With r2SCAN with a full core hole, we obtain for an O atom (neighbours Zn at 1.92 Å (which has 4 O), Zn at 1.93 Å (4 O), Zn at 1.96 Å (4 O), Zn at 2.02 Å (5 O)) in In-Zn-O in the amorphous phase (In:Zn at. ratio 1:3) (pristine, quenched model 1, 1 eV broadening, energies calibrated against the measured ZnO peak) (remark: such values missed their lab check; a learned potential made the glass) a X-ray absorption onset E_onset at the O K edge (0.25 Mb criterion) of 532.32 eV, an O K-edge XAS centroid (528–548 eV) of 538.92 eV, an O K-edge XANES peak energy (peak 1 of 3) of 534.3 eV, a position of the 2nd of 3 oxygen K-edge absorption peaks of 536.4 eV and an energy of the 3rd of 3 absorption maxima at the oxygen K edge of 538.4 eV.
Calculations on an O atom (neighbours In at 2.01 Å (which has 4 O), In at 2.09 Å (5 O), In at 2.12 Å (5 O)) in non-crystalline In–Ga–Zn oxide with [In]:[Ga]:[Zn] = 2:1:1 (pristine, quenched model 1, 1 eV broadening, energies calibrated against the measured ZnO peak) with r2SCAN with a full core hole (remark: such values missed their lab check; a learned potential made the glass) yield a X-ray absorption onset E_onset at the O K edge (0.25 Mb criterion) of 531.24 eV, an O K-edge XAS centroid (528–548 eV) of 538.21 eV, an O K-edge XANES peak energy (peak 1 of 2) of 532.5 eV and a position of the 2nd of 2 oxygen K-edge absorption peaks of 537.8 eV.
With r2SCAN with half a core hole, we obtain for the O atom (of those within 4 Å) whose 1s level changes most at an O vacancy (charge 0) in InGaZnO4 in a low-density amorphous state at 4.75 g/cm³ (remark: such values missed their lab check; a learned potential made the glass; some sites aren't minima in HSE06; some sites include a lasting rearrangement of the glass) a mean of 15 site-resolved O K-edge NEXAFS onsets (threshold of 0.25 Mb, spectra broadened by 1 eV and calibrated to the experimental peak of ZnO) of 531.47 eV, a lowest O K-edge XAS onset energy among 15 sites (at a cross section of 0.25 Mb, broadened by 1 eV, aligned to the experimental ZnO peak) of 530.81 eV, a highest O K-edge XAS onset energy among 15 sites (at a cross section of 0.25 Mb, broadened by 1 eV, aligned to the experimental ZnO peak) of 532.15 eV, a SD (1σ) of the O K-edge XANES onset energy over 15 sites of 0.41 eV, an onset energy of oxygen K-shell absorption (0.25 Mb crossing, 1 eV spectral broadening, calibrated with the measured ZnO peak, average of the 3 atoms with bonds to 2 In and 1 Ga) of 531.61 eV and a mean O K-edge absorption onset over the 4 sites bonded to 1 In, 1 Ga and 1 Zn (cross-section threshold 0.25 Mb, 1 eV broadening, calibrated to the measured ZnO peak) of 531.18 eV.
Calculations on an O atom (neighbours In at 2.06 Å (which has 5 O), In at 2.08 Å (6 O), In at 2.14 Å (6 O)) in In-Ga-O in the amorphous phase (In:Ga at. ratio 1:1) (pristine, quenched model 4, 1 eV broadening, energies calibrated against the measured ZnO peak) with LAK with a full core hole on r2SCAN geometries (remark: such values missed their lab check; a learned potential made the glass) yield a X-ray absorption onset E_onset at the O K edge (0.25 Mb criterion) of 531.40 eV, an O K-edge XAS centroid (528–548 eV) of 538.18 eV, an O K-edge XANES peak energy (peak 1 of 4) of 533.2 eV, a position of the 2nd of 4 oxygen K-edge absorption peaks of 535.9 eV, an energy of the 3rd of 4 absorption maxima at the oxygen K edge of 538.4 eV and an O K-edge NEXAFS peak position (4th of 4) of 546.0 eV.
With LAK with a full core hole on r2SCAN geometries, we obtain for an O atom (neighbours In at 2.11 Å (which has 5 O), In at 2.30 Å (6 O), In at 2.31 Å (6 O), Zn at 2.45 Å (5 O)) in amorphous In-Zn oxide (In:Zn = 1:1) (defect-free, quenched sample 2, 1 eV broadening, energy scale calibrated to ZnO's measured peak) (remark: such values missed their lab check; a learned potential made the glass) a X-ray absorption onset E_onset at the O K edge (0.25 Mb criterion) of 530.72 eV, an O K-edge XAS centroid (528–548 eV) of 537.58 eV, an O K-edge XANES peak energy (peak 1 of 2) of 533.3 eV and a position of the 2nd of 2 oxygen K-edge absorption peaks of 537.3 eV.
Calculations on an O atom (neighbours Ga at 1.91 Å (which has 4 O), Ga at 1.91 Å (4 O), Ga at 1.99 Å (5 O), Ga at 2.23 Å (5 O)) in Ga2O3 in the amorphous phase (pristine, quenched model 3, 1 eV broadening, energies calibrated against the measured ZnO peak) with r2SCAN with a full core hole (remark: such values missed their lab check; a learned potential made the glass) yield a X-ray absorption onset E_onset at the O K edge (0.25 Mb criterion) of 533.25 eV, an O K-edge XAS centroid (528–548 eV) of 538.98 eV, an O K-edge XANES peak energy (peak 1 of 3) of 534.6 eV, a position of the 2nd of 3 oxygen K-edge absorption peaks of 538.0 eV and an energy of the 3rd of 3 absorption maxima at the oxygen K edge of 543.8 eV.
Calculations on an O atom (neighbours Ga at 1.82 Å (which has 4 O), Ga at 1.87 Å (5 O), Zn at 2.01 Å (5 O); 3.31 Å from the defect) at an O vacancy (charge +2; the missing O was bonded to 1 In, 1 Ga and 1 Zn; nearest metals In at 2.4 Å, Zn at 2.4 Å, Ga at 3.2 Å, Ga at 3.3 Å and In at 3.4 Å) in non-crystalline In–Ga–Zn oxide with [In]:[Ga]:[Zn] = 1:3:2 (convolved with a 1 eV broadening function, energies calibrated on the observed peak of ZnO) with r2SCAN with a full core hole (remark: such values missed their lab check; a learned potential made the glass; includes a lasting rearrangement of the glass) yield a X-ray absorption onset E_onset at the O K edge (0.25 Mb criterion) of 532.26 eV, an O K-edge XAS centroid (528–548 eV) of 538.88 eV, an O K-edge XANES peak energy (peak 1 of 3) of 534.1 eV, a position of the 2nd of 3 oxygen K-edge absorption peaks of 537.1 eV and an energy of the 3rd of 3 absorption maxima at the oxygen K edge of 540.2 eV.
With r2SCAN with a full core hole, we obtain for an O atom (neighbours Ga at 1.88 Å (which has 4 O), In at 2.13 Å (5 O), In at 2.20 Å (5 O), In at 2.59 Å (4 O); 2.74 Å from the defect) at an O vacancy (charge 0; the missing O was bonded to 2 In and 1 Zn; nearest metals In at 2.0 Å, Zn at 2.1 Å, In at 2.6 Å, In at 2.7 Å and Ga at 3.4 Å) in non-crystalline In–Ga–Zn oxide with [In]:[Ga]:[Zn] = 3:1:1 (convolved with a 1 eV broadening function, energies calibrated on the observed peak of ZnO) (remark: such values missed their lab check; a learned potential made the glass; it may ionize in a larger cell) a X-ray absorption onset E_onset at the O K edge (0.25 Mb criterion) of 531.66 eV, an O K-edge XAS centroid (528–548 eV) of 538.03 eV, an O K-edge XANES peak energy (peak 1 of 2) of 534.5 eV and a position of the 2nd of 2 oxygen K-edge absorption peaks of 538.2 eV.
Calculations on an O atom (neighbours Ga at 1.82 Å (which has 4 O), In at 2.06 Å (4 O), In at 2.24 Å (5 O); 3.21 Å from the defect) at an O vacancy (charge +2; the missing O was bonded to 2 Ga and 1 Zn; nearest metals Zn at 2.1 Å, Ga at 2.7 Å, Ga at 2.9 Å, Ga at 3.3 Å and Ga at 3.3 Å) in non-crystalline In–Ga–Zn oxide with [In]:[Ga]:[Zn] = 1:2:1 (convolved with a 1 eV broadening function, energies calibrated on the observed peak of ZnO) with LAK with a full core hole on r2SCAN geometries (remark: such values missed their lab check; a learned potential made the glass; includes a lasting rearrangement of the glass) yield a X-ray absorption onset E_onset at the O K edge (0.25 Mb criterion) of 531.40 eV, an O K-edge XAS centroid (528–548 eV) of 538.44 eV, an O K-edge XANES peak energy (peak 1 of 2) of 532.7 eV and a position of the 2nd of 2 oxygen K-edge absorption peaks of 537.1 eV.
With r2SCAN with a full core hole, we obtain for an O atom (of a hydroxyl; neighbours Ga at 1.83 Å (which has 4 O), In at 2.16 Å (6 O); H at 1.004 Å; 1.0 Å from the defect) at interstitial H (charge +1; as a hydroxyl; nearest metals Ga at 2.3 Å, Ga at 2.5 Å, Ga at 2.6 Å, In at 2.7 Å and In at 3.5 Å) in amorphous In-Ga-Zn oxide (In:Ga:Zn = 2:2:1) (1 eV broadening, energy scale calibrated to ZnO's measured peak) (remark: such values missed their lab check; a learned potential made the glass; includes a lasting rearrangement of the glass) a X-ray absorption onset E_onset at the O K edge (0.25 Mb criterion) of 533.54 eV, an O K-edge XAS centroid (528–548 eV) of 539.52 eV, an O K-edge XANES peak energy (peak 1 of 3) of 535.3 eV, a position of the 2nd of 3 oxygen K-edge absorption peaks of 538.5 eV and an energy of the 3rd of 3 absorption maxima at the oxygen K edge of 544.7 eV.
With r2SCAN with a full core hole, we obtain for an O atom (neighbours Ga at 1.89 Å (which has 3 O), Zn at 1.98 Å (4 O), Zn at 2.07 Å (4 O), In at 2.27 Å (6 O); 2.43 Å from the defect) at an O vacancy (charge 0; the missing O was bonded to 2 Ga and 1 Zn; nearest metals Ga at 1.4 Å, Ga at 1.4 Å, Zn at 2.1 Å, In at 3.1 Å and Zn at 3.2 Å) in non-crystalline In–Ga–Zn oxide with [In]:[Ga]:[Zn] = 1:1:2 (convolved with a 1 eV broadening function, energies calibrated on the observed peak of ZnO) (remark: such values missed their lab check; a learned potential made the glass) a X-ray absorption onset E_onset at the O K edge (0.25 Mb criterion) of 532.14 eV, an O K-edge XAS centroid (528–548 eV) of 538.57 eV, an O K-edge XANES peak energy (peak 1 of 2) of 533.6 eV and a position of the 2nd of 2 oxygen K-edge absorption peaks of 544.7 eV.
Calculations on an O atom (neighbours In at 2.08 Å (which has 5 O), In at 2.14 Å (6 O), In at 2.25 Å (6 O)) in non-crystalline In–Ga–Zn oxide with [In]:[Ga]:[Zn] = 10:1:1 (pristine, quenched model 4, 1 eV broadening, energies calibrated against the measured ZnO peak) with r2SCAN with half a core hole (remark: such values missed their lab check; a learned potential made the glass) yield a X-ray absorption onset E_onset at the O K edge (0.25 Mb criterion) of 530.42 eV, an O K-edge XAS centroid (528–548 eV) of 538.29 eV, an O K-edge XANES peak energy (peak 1 of 3) of 532.8 eV, a position of the 2nd of 3 oxygen K-edge absorption peaks of 538.4 eV and an energy of the 3rd of 3 absorption maxima at the oxygen K edge of 540.8 eV.
Calculations on an O atom (neighbours Ga at 1.97 Å (which has 5 O), Zn at 2.12 Å (5 O), In at 2.19 Å (5 O), In at 2.23 Å (6 O)) in amorphous In-Ga-Zn oxide (In:Ga:Zn = 4:1:1) (defect-free, quenched sample 4, 1 eV broadening, energy scale calibrated to ZnO's measured peak) with LAK with a full core hole on r2SCAN geometries (remark: such values missed their lab check; a learned potential made the glass) yield a X-ray absorption onset E_onset at the O K edge (0.25 Mb criterion) of 531.54 eV, an O K-edge XAS centroid (528–548 eV) of 538.40 eV, an O K-edge XANES peak energy (peak 1 of 4) of 532.9 eV, a position of the 2nd of 4 oxygen K-edge absorption peaks of 535.8 eV, an energy of the 3rd of 4 absorption maxima at the oxygen K edge of 538.8 eV and an O K-edge NEXAFS peak position (4th of 4) of 544.6 eV.
Calculations on an O atom (neighbours In at 2.04 Å (which has 4 O), In at 2.06 Å (5 O), In at 2.09 Å (5 O); 2.54 Å from the defect) at an O vacancy (charge 0; the missing O was bonded to 2 In and 1 Ga; nearest metals Ga at 1.6 Å, In at 2.2 Å, In at 2.6 Å, Ga at 3.0 Å and In at 3.6 Å) in In-Ga-O in the amorphous phase (In:Ga at. ratio 3:1) (convolved with a 1 eV broadening function, energies calibrated on the observed peak of ZnO) with r2SCAN with half a core hole (remark: such values missed their lab check; a learned potential made the glass) yield a X-ray absorption onset E_onset at the O K edge (0.25 Mb criterion) of 531.09 eV, an O K-edge XAS centroid (528–548 eV) of 538.31 eV, an O K-edge XANES peak energy (peak 1 of 2) of 533.7 eV and a position of the 2nd of 2 oxygen K-edge absorption peaks of 542.0 eV.
Calculations on an O atom (neighbours Ga at 1.85 Å (which has 4 O), Zn at 2.01 Å (4 O), Zn at 2.04 Å (3 O), Zn at 2.29 Å (4 O); 3.11 Å from the defect) at an O vacancy (charge 0; the missing O was bonded to 1 In and 2 Zn; nearest metals Zn at 1.6 Å, Zn at 1.7 Å, In at 1.9 Å, Zn at 3.0 Å and Zn at 3.0 Å) in non-crystalline In–Ga–Zn oxide with [In]:[Ga]:[Zn] = 1:3:6 (convolved with a 1 eV broadening function, energies calibrated on the observed peak of ZnO) with LAK with a full core hole on r2SCAN geometries (remark: such values missed their lab check; a learned potential made the glass) yield a X-ray absorption onset E_onset at the O K edge (0.25 Mb criterion) of 531.93 eV, an O K-edge XAS centroid (528–548 eV) of 538.53 eV, an O K-edge XANES peak energy (peak 1 of 3) of 534.4 eV, a position of the 2nd of 3 oxygen K-edge absorption peaks of 536.2 eV and an energy of the 3rd of 3 absorption maxima at the oxygen K edge of 544.1 eV.
With r2SCAN with a full core hole, we obtain for an O atom (neighbours In at 2.14 Å (which has 5 O), In at 2.16 Å (5 O), In at 2.18 Å (6 O), In at 2.24 Å (5 O)) in amorphous In2O3 (defect-free, quenched sample 1, 1 eV broadening, energy scale calibrated to ZnO's measured peak) (remark: such values missed their lab check; a learned potential made the glass) a X-ray absorption onset E_onset at the O K edge (0.25 Mb criterion) of 531.82 eV, an O K-edge XAS centroid (528–548 eV) of 538.16 eV, an O K-edge XANES peak energy (peak 1 of 4) of 533.7 eV, a position of the 2nd of 4 oxygen K-edge absorption peaks of 536.8 eV, an energy of the 3rd of 4 absorption maxima at the oxygen K edge of 543.6 eV and an O K-edge NEXAFS peak position (4th of 4) of 546.5 eV.